DFT results

With HSE06@PBE, we obtain for a two-dimensional (2D) nanosheet of MoTe2 (molybdenum(IV) telluride) (ΔL/L_0 = +1.6% along the in-plane direction orthogonal to a shortest lattice vector, other dimensions clamped) a calculated band gap of 1.7 eV.

With DFT (PBE), we obtain for dhcp aluminium ([1-100], [11-20] shear strain component = +1.5%) a density of states within about 0.2 eV of the Fermi level of 0.406 states/eV per atom, a mean Fermi velocity of 12.98 10⁵ m/s, an energy relative to the unstrained cell of 0.279 meV/atom and a shear stress of 0.367 GPa.